First-principles data

## BeCN2 (space group I-4m2)
r²SCAN+rVV10 results
remark: doubtful
hole effective mass (harmonic mean over directions): 0.751 m0